Simulation summary

Compound	Space group	System	Functional	Remark	Result
H-transfer step from adsorbed CH3CCH to the Co(0001) surface, CH3CCH* → CH3CC* + H*	-	-	harmonic transition-state theory on r2SCAN+rVV10//rev-vdW-DF2	the same calculation in rev-vdW-DF2 missed its lab check on barriers	log10 kf(200 °C) in s⁻¹ 2.6; log10 kf(300 °C) in s⁻¹ 4.6; log10 kf(400 °C) in s⁻¹ 6.0; log10 of the backward rate constant in site⁻¹ s⁻¹ at 300 °C and unit coverages 6.3; log10 of the reaction probability per incident gas molecule at 300 °C 0.0
the aqueous conversion of [In(C3H2O4)2(H2O)2]⁻ (octahedral, singlet, ligand bound by 4 carboxyl O) to [In(C3H2O4)(C3H3O4)(OH)(H2O)2]⁻ (octahedral, singlet, ligand bound by 3 carboxyl O, protonated at carboxyl O)	-	balanced by liquid water; ligand, in any protonation state: malonate	LC-ωPBE-D3(BJ)/SMD//B3LYP-D4 with no outer waters	not checked against measurements; a structure keeps a stray imaginary mode	ΔG°(25 °C) 33.3 kJ mol⁻¹
hydroxylated monoclinic ZrO2 (-111) surface with a bridging OH density of 4.5 nm⁻²	-	reaction C3H9Si* + H2 → C3H10Si + H* at a full inhibitor layer of (dimethylamino)trimethylsilane (bound by SiMe3(NMe2) + H* → SiC3H9* + C2H7N; 3.0 per nm²), 1.33 nm² supercell	ωB97M-V//r2SCAN+rVV10	r2SCAN+rVV10 missed its lab check on layers' densities and losses	ETS − EIS, with the adsorbed state as initial state (IS) 2.18 eV; TS energy relative to separated reactants 2.14 eV; energy of the adsorbed products relative to the separated reactants 0.92 eV; reaction energy between isolated reactants and isolated products 1.68 eV; desorption energy of the gaseous by-product 0.76 eV
TiCl4(ads) on bare monoclinic-phase WO3(001)	-	adsorbed as the whole molecule, 0.92 per square nanometre	r2SCAN+rVV10	-	surface distortion energy 0.47 eV; deformation energy of the adsorbate 0.76 eV; interaction energy between the deformed adsorbate and the deformed surface -2.38 eV; nonlocal dispersion component of E_ads -0.52 eV; adsorption-induced change in zero-point energy 0.02 eV; highest harmonic wavenumber of the adsorbate 474 cm^-1
the gas-phase dissociative ionization e⁻ + Mo(NtBu)H2 → MoH2 + NtBu⁺ (rearranged) + 2 e⁻	-	-	PBE0-D3(BJ)//ωB97X-D3(BJ)	not checked against measurements	0 K thermochemical limit for the reaction 10.19 eV
amorphous SiO2 surface bearing 4.1 OH groups per nm²	-	reaction O-[C3H9Si]* + TaCl5 → O-TaCl4* + [C3H9Si]Cl at a full inhibitor layer of (dimethylamino)trimethylsilane (bound by SiMe3(NMe2) + H* → SiC3H9* + C2H7N; 2.8 per nm²), less one molecule per cell,, A = 1.45 nm², P = 10 Pa	transition-state theory on r2SCAN+rVV10	not checked against measurements; one patch of a glass that a learned potential made; the slab has a lower form; with estimated vibrations	log10(net TOF / s⁻¹) at 250 °C, without competing reactions -9.6; log10(net TOF / s⁻¹) at 400 °C, without competing reactions -7.6; log10(net TOF / s⁻¹) at 550 °C, without competing reactions -6.3
bare (111)-oriented rhodium surface	-	S atom (bonded to 2 C, and to Rh of the surface) of intact adsorbed thiophene, θ = 1.01 nm⁻²	RPBE ΔSCF on r2SCAN+rVV10 geometries	not checked against measurements; at best metastable, as a reacted form is lower	core-level S 2p3/2 binding-energy shift (relative to S bonded to 2 C in gaseous thiophene, after adding the adsorbate-free surface's work function) -1.22 eV
intermediate of the gas-phase oxidative addition Rh(C2H4)Cp + SiH2Cl2 → Rh(SiH2Cl)(C2H4)CpCl	-	spin singlet, new bonds made and old ones not yet broken, off-path	ωB97X-D3(BJ)	-	scissile Si–Cl bond distance 2.10 Å; bond order (Mayer) of the Si–Cl bond broken on going from reactants to products 0.94; rhodium–silicon distance for the bond that the reaction forms 2.77 Å; bond order (Mayer) of the Rh–Si bond formed on going from reactants to products 0.29; rhodium–chlorine distance for the bond that the reaction forms 2.41 Å; bond order (Mayer) of the Rh–Cl bond formed on going from reactants to products 0.42
reaction of Ti(OH)3(OHf(OH)3) with HCl in water to yield HfCl(OH)3 and Ti(OH)4	-	1 M undissociated species in pure water, implicit solvent only	ωB97M-V/SMD//B3LYP-D4	checked against only a few measurements	ΔG at 25 °C -28.1 kJ mol⁻¹; ΔE_elec of reaction -14.4 kJ mol⁻¹
thermal ALD process for NbSi2 with Nb(CH3O)5 as the first precursor and Si2H6 as the second reactant on Si-terminated NbSi2(10-12)	-	doses: 10 Pa for 2 s then 100 Pa for 10 s, with 5 s purges	a mean-field microkinetic model on optB88-vdW//rev-vdW-DF2 (worse than guessing on published processes)	this model missed its lab check; growth from the precursor alone may be false; the model has no sink for the precursor's carbon, so any that stays limits growth; saturation is unsure, as dense layers rebuild the surface; no growth of NbSi2, with solid SiC favoured; that may be false, as this functional puts deposition too far uphill	net Nb deposition per ALD cycle at 100 °C 0.00 atoms/nm²; net Si deposition per ALD cycle at 100 °C 0.00 atoms/nm²
the reaction MoO(OH)I2* → MoO2I2* + H* on Mo(111)	-	-	harmonic transition-state theory on optB88-vdW//rev-vdW-DF2	the same calculation in rev-vdW-DF2 missed its lab check on barriers; the barrier may be far too high, as the path may not begin at the reactant's lowest pose	log10 kf(200 °C) in s⁻¹ -4.3; log10 kf(300 °C) in s⁻¹ -1.3; log10 kf(400 °C) in s⁻¹ 0.8
reaction IrO2Cl2⁺(g) → IrO2Cl(g) + Cl⁺(g)	-	-	ωB97M-V//ωB97X-D3(BJ)	not checked against measurements; unsure, as CCSD(T) disagrees	D(0 K) 4.23 eV
surface reaction RuO(OH)* + H* ⟶ RuO* + H2O* on the Ru(10-15) slab	-	-	r2SCAN+rVV10//rev-vdW-DF2	this method puts whole depositions too far uphill	reaction energy E_rxn, non-interacting separate adsorbates 0.43 eV
Ti cluster with 4 atoms on W(110)	-	lowest total energy among the structures sampled, no cluster-surface reaction	RPBE	the same calculation in r2SCAN+rVV10 missed its lab check	island binding energy per atom with respect to well-separated adatoms (> 0 if bound) 0.25 eV; detachment energy of one atom to an isolated adatom 0.43 eV; energy per atom relative to the bulk metal -0.36 eV; average binding energy per atom of the supported cluster, free-atom reference (positive = bound) 5.17 eV; energy to split into supported clusters of 2 and 2 atoms 0.60 eV
TiI4 + BCl3 → TiClI3 + BCl2I (gas-phase ligand exchange)	-	-	r2SCAN-D4//ωB97X-D3(BJ)	not checked against measurements	ΔH of reaction at 298 K 17.1 kJ mol⁻¹
HfNiGa	P-62m, No. 189	r2SCAN-optimized geometry	HSE06 + Boltzmann transport with a constant mean free path	not checked against measurements	Δρ⊥/ρ0 (orbital, averaged over three axes, Bλ = 100 T·nm) 0.61 %; Δρ⊥/ρ0 (orbital, averaged over three axes, Bλ = 1000 T·nm) 39 %; longitudinal orbital magnetoresistance Δρ/ρ at Bℓ = 100 T nm, averaged over three axes 0.38 %; longitudinal orbital magnetoresistance Δρ/ρ at Bℓ = 1000 T nm, averaged over three axes 22 %